Computed values

According to optB86b-vdW on r²SCAN geometries, dissolved Sb in ScAl in Pm-3m (rich limits set by the pure elements or spontaneous vacancies, ignoring other compounds) (remark: the same calculation in r2SCAN missed its lab check; may not be converged with the cell's size; this route is in doubt) has an equilibrium activation energy of diffusion by Sc vacancies, from its most stable site (Sc-rich) of 4.23 eV and an equilibrium activation energy of diffusion by Sc vacancies, from its most stable site (Al-rich) of 1.37 eV.